DFT results

r2SCAN+rVV10 gives NaSn3P3 (Pmc21) an E_above_hull of 16 meV/atom, a cohesive energy of the solid of 3.38 eV per atom, a density of 4.25 g/cm^3 and a formation energy with SOC of -0.211 eV per atom. r2SCAN+rVV10 gives Ca2GaSbP (P21/m) an average imaginary part of the interband relative permittivity (800–2500 nm) of 3.8. DFT (r2SCAN) gives the 119Sn Mössbauer spectrum of BaCaPt2Sn2 (P-3m1) a chemical isomer shift of tin relative to SnO2 or CaSnO3 of 1.90 mm/s, a ΔEQ(Sn) of -1.58 mm/s, a principal EFG component Vzz at the Sn site of 19.1 ×10²¹ V/m² and an asymmetry parameter η of the Sn EFG tensor of 0.00. DFT (r2SCAN) predicts that Hf5SnGe2 (I4/mcm) has a shortest Hf–Ge bond length of 2.74 Å and a shortest Hf–Sn bond length of 2.97 Å. DFT (r2SCAN) gives Ca2RuAl3 (R-3m) a ΔEf of -0.38 eV per atom. DFT (r2SCAN) predicts that FeCoIrZn (F-43m) has an intraband plasma frequency of 5.13 eV, an rms electron group velocity at EF of 4.47 ×10⁵ m/s, an interconnect figure of merit ρλ of 11.5 ×10⁻¹⁶ Ω m² and a spin polarization of the current of 58 %. hybrid DFT (HSE06) predicts that PaH2I2 (R-3m) has a magnitude of the largest Pa magnetic moment within atomic spheres of 0.75 Bohr magnetons. r2SCAN+rVV10 gives Tl2PbTe2 (R-3m) an E_above_hull of 24 meV/atom, a cohesive energy of the solid of 2.95 eV per atom, a density of 8.41 g/cm^3 and a formation energy with SOC of -0.321 eV per atom.